At the HSE06 level, O_i near the o-Hf0.5Zr0.5O2(100)/a-SiO2 interface (on the a-SiO2 side, 1.0 Å from interface 2, bonds: 1 O at charge +2, 1 Hf and 1 Si at charge -2) (remark: one site in one model; this method missed its lab check) shows an isotropic O-17 hyperfine coupling of the atom with the most spin (charge state +1) of -47.1 MHz.
At the HSE06 level, substitutional Zn on the Si site near the a-SiO2/a-InGaZnO4 interface, model 2 (distance to interface 2 = 1.6 Å, in a-SiO2, O coordination number 4) (remark: one site in one model; this method missed its lab check) shows an isotropic O-17 hyperfine coupling of the atom with the most spin (charge state -1) of -52.9 MHz.